First-principles data

## AuAg2Pd (P-6m2), on the lattice of AuAg2In
PBEsol results
⟨dNN⟩: 2.869 angstrom
mean Pd-site bond distance (CN = 12): 2.931 angstrom